r²SCAN gives AgCuCo2F8 in Cmmm a mean Co spin magnetic moment including the spin polarization it induces of 2.81 μ_B.
r2SCAN+rVV10 predicts that Rb3Tl3AgCl8 in C2/m has a mean Ag spin magnetic moment including the spin polarization it induces of 1 μ_B.
r²SCAN predicts that Ag(BF4)Cl in P4/nmm has a mean Ag spin magnetic moment including the spin polarization it induces of 0.20 μ_B.
r2SCAN+U predicts that CoGaRhO4 in P4_122 has a mean Co spin magnetic moment including the spin polarization it induces of 3 μ_B.
r2SCAN+rVV10 gives Na3GdI6 in C2 a mean Gd spin magnetic moment including the spin polarization it induces of 7 μ_B.
r²SCAN gives BaCoN3 in Cmcm a mean Co spin magnetic moment including the spin polarization it induces of 1.71 μ_B.
r2SCAN+rVV10 gives Ag2ReCl6 in R-3 a mean Re spin magnetic moment including the spin polarization it induces of 3 μ_B.
r2SCAN+U predicts that Bi2FeAlO6 in R3 has a mean Fe spin magnetic moment including the spin polarization it induces of 5 μ_B.
r2SCAN+U predicts that CoSO4 in Pmn2_1 has a mean Co spin magnetic moment including the spin polarization it induces of 3 μ_B.
r²SCAN predicts that Cu3Sn4O12 in Im-3 has a mean Cu spin magnetic moment including the spin polarization it induces of 0.33 μ_B.
r²SCAN gives SrPtRuO6 in P312 a mean Ru spin magnetic moment including the spin polarization it induces of 1.99 μ_B.
r²SCAN gives Nb3CrGa2C2 in P3m1 a mean Cr spin magnetic moment including the spin polarization it induces of 2.23 μ_B.
r²SCAN gives NbV2Au2 in I4/mmm (remark: With all its spins parallel, the crystal lies 141 meV per spin above this order in r2SCAN, which is far less than in the model. So its spins don't follow the model, and none of these values can be relied on) a mean V spin magnetic moment including the spin polarization it induces of 1.71 μ_B.
r2SCAN+U predicts that CaMoSbO6 in C2/c has a mean Mo spin magnetic moment including the spin polarization it induces of 1 μ_B.
r2SCAN+U gives NiS3O9 in Cc a mean Ni spin magnetic moment including the spin polarization it induces of 2 μ_B.
r2SCAN+rVV10 gives C18H34CoN4O14 in P-1 a mean Co spin magnetic moment including the spin polarization it induces of 3 μ_B.
r²SCAN gives Mg2VSbO6 in R3 a mean V spin magnetic moment including the spin polarization it induces of 2 μ_B.
r²SCAN predicts that ZnIrNbO6 in P42nm has a mean Ir spin magnetic moment including the spin polarization it induces of 1.8 μ_B.
r2SCAN+U gives MgFe2Mo2O8Cl2 in C2/m a mean Fe spin magnetic moment including the spin polarization it induces of 4 μ_B.
r²SCAN predicts that Sr2NiRuO6 in I4/m has a mean Ni spin magnetic moment including the spin polarization it induces of 1.97 μ_B and a mean Ru spin magnetic moment including the spin polarization it induces of 2.01 μ_B.
r²SCAN predicts that Zr2Co3Ru in R-3m has a mean Co spin magnetic moment including the spin polarization it induces of 1.27 μ_B.
r²SCAN predicts that Rb3Cd2PdF9 in P-3m1 has a mean Pd spin magnetic moment including the spin polarization it induces of 2 μ_B.
r2SCAN+U gives CaMo(BO3)2 in C2/c a mean Mo spin magnetic moment including the spin polarization it induces of 2 μ_B.
r²SCAN gives ZnNiOS in P6_3mc a mean Ni spin magnetic moment including the spin polarization it induces of 2 μ_B.
r²SCAN predicts that Sr3AlV2O9 in P-3m1 has a mean V spin magnetic moment including the spin polarization it induces of 0.50 μ_B.
r²SCAN predicts that Y2Mn2B2C in C2/m has a mean Mn spin magnetic moment including the spin polarization it induces of 1.69 μ_B.
r²SCAN predicts that ZrFeP in P4/nmm has a mean Fe spin magnetic moment including the spin polarization it induces of 2.35 μ_B.
r²SCAN gives SrMn2P2 in I4/mmm a mean Mn spin magnetic moment including the spin polarization it induces of 4.21 μ_B.
r2SCAN+U predicts that Ba3MnRu2O9 in P-3m1 has a mean Mn spin magnetic moment including the spin polarization it induces of 5 μ_B and a mean Ru spin magnetic moment including the spin polarization it induces of 3 μ_B.
r²SCAN predicts that ScTiGe in I4/mmm has a mean Sc spin magnetic moment including the spin polarization it induces of 0.45 μ_B and a mean Ti spin magnetic moment including the spin polarization it induces of 1.16 μ_B.
r²SCAN predicts that Y12Ni6Ga in Im-3 has a mean Ni spin magnetic moment including the spin polarization it induces of 0.29 μ_B.
r2SCAN+U gives Co2Si(P2O7)2 in C2/c a mean Co spin magnetic moment including the spin polarization it induces of 3 μ_B.